Simulation summary

Ta₄AuC₂S (P6̄m2, hexagonal)
functional: DFT (r2SCAN)
remark: metallic, and in good metals electrons carry most of the heat
electronic thermal conductivity by Wiedemann Franz at 300 K: 19 W/(m K)
bulk over shear modulus: 2.00
longitudinal sound speed: 5.10 km/s
transverse sound speed: 2.80 km/s
mean sound speed: 3.12 km/s
Debye temperature: 384 K
minimum lattice thermal conductivity: 1.0 W/(m K)

Y₂Pt₂Zn (Immm, orthorhombic)
functional: DFT (r2SCAN)
remark: metallic, and in good metals electrons carry most of the heat
electronic thermal conductivity by Wiedemann Franz at 300 K: 27 W/(m K)
bulk over shear modulus: 2.93
longitudinal sound speed: 4.10 km/s
transverse sound speed: 1.99 km/s
mean sound speed: 2.23 km/s
Debye temperature: 243 K
minimum lattice thermal conductivity: 0.60 W/(m K)

CsCl-type PdAl
functional: DFT (r2SCAN)
remark: metallic, and in good metals electrons carry most of the heat
electronic thermal conductivity by Wiedemann Franz at 300 K: 100 W/(m K)
bulk over shear modulus: 2.86
longitudinal sound speed: 5.68 km/s
transverse sound speed: 2.78 km/s
mean sound speed: 3.12 km/s
Debye temperature: 383 K
minimum lattice thermal conductivity: 1.1 W/(m K)

Zr₅Pb₃Sn (P6₃/mcm, hexagonal)
functional: DFT (r2SCAN)
remark: metallic, and in good metals electrons carry most of the heat
electronic thermal conductivity by Wiedemann Franz at 300 K: 15 W/(m K)
bulk over shear modulus: 1.66
longitudinal sound speed: 4.43 km/s
transverse sound speed: 2.56 km/s
mean sound speed: 2.84 km/s
Debye temperature: 297 K
minimum lattice thermal conductivity: 0.66 W/(m K)

Sc₄As₂PS (P2/m, monoclinic)
functional: DFT (r2SCAN)
remark: metallic, and in good metals electrons carry most of the heat
electronic thermal conductivity by Wiedemann Franz at 300 K: 47 W/(m K)
bulk over shear modulus: 1.43
longitudinal sound speed: 6.70 km/s
transverse sound speed: 4.03 km/s
mean sound speed: 4.46 km/s
Debye temperature: 494 K
minimum lattice thermal conductivity: 1.1 W/(m K)

C14 Laves phase Na2Ba (P63/mmc)
functional: DFT (r2SCAN)
remark: metallic, and in good metals electrons carry most of the heat
electronic thermal conductivity by Wiedemann Franz at 300 K: 20 W/(m K)
bulk over shear modulus: 1.73
longitudinal sound speed: 2.62 km/s
transverse sound speed: 1.50 km/s
mean sound speed: 1.66 km/s
Debye temperature: 137 K
minimum lattice thermal conductivity: 0.24 W/(m K)

BaAgGa₃ (I4mm, tetragonal)
functional: DFT (r2SCAN)
remark: metallic, and in good metals electrons carry most of the heat
electronic thermal conductivity by Wiedemann Franz at 300 K (PBEsol): 32 W/(m K)
bulk over shear modulus: 1.90
longitudinal sound speed: 3.75 km/s
transverse sound speed: 2.08 km/s
mean sound speed: 2.32 km/s
Debye temperature: 243 K
minimum lattice thermal conductivity: 0.55 W/(m K)

YScIn₆ (P4/mmm, tetragonal)
functional: DFT (r2SCAN)
remark: metallic, and in good metals electrons carry most of the heat
electronic thermal conductivity by Wiedemann Franz at 300 K: 47 W/(m K)
bulk over shear modulus: 2.38
longitudinal sound speed: 3.66 km/s
transverse sound speed: 1.90 km/s
mean sound speed: 2.13 km/s
Debye temperature: 220 K
minimum lattice thermal conductivity: 0.50 W/(m K)

Sc5HfN4 (C2/m)
functional: DFT (r2SCAN)
remark: metallic, and in good metals electrons carry most of the heat
electronic thermal conductivity by Wiedemann Franz at 300 K: 21 W/(m K)
bulk over shear modulus: 1.40
longitudinal sound speed: 7.38 km/s
transverse sound speed: 4.47 km/s
mean sound speed: 4.94 km/s
Debye temperature: 610 K
minimum lattice thermal conductivity: 1.6 W/(m K)

CuZn₃ (P6₃/mmc, hexagonal)
functional: DFT (r2SCAN)
remark: metallic, and in good metals electrons carry most of the heat
electronic thermal conductivity by Wiedemann Franz at 300 K: 190 W/(m K)
bulk over shear modulus: 2.03
longitudinal sound speed: 4.85 km/s
transverse sound speed: 2.64 km/s
mean sound speed: 2.95 km/s
Debye temperature: 372 K
minimum lattice thermal conductivity: 1.0 W/(m K)

Zr3NbAl2C2 (P3m1)
functional: DFT (r2SCAN)
remark: metallic, and in good metals electrons carry most of the heat
electronic thermal conductivity by Wiedemann Franz at 300 K: 19 W/(m K)
bulk over shear modulus: 1.40
longitudinal sound speed: 7.06 km/s
transverse sound speed: 4.27 km/s
mean sound speed: 4.72 km/s
Debye temperature: 551 K
minimum lattice thermal conductivity: 1.3 W/(m K)

Au₂InGa₂ (P6₃/mmc, hexagonal)
functional: DFT (r2SCAN)
remark: metallic, and in good metals electrons carry most of the heat
electronic thermal conductivity by Wiedemann Franz at 300 K: 61 W/(m K)
bulk over shear modulus: 3.92
longitudinal sound speed: 3.37 km/s
transverse sound speed: 1.47 km/s
mean sound speed: 1.66 km/s
Debye temperature: 182 K
minimum lattice thermal conductivity: 0.47 W/(m K)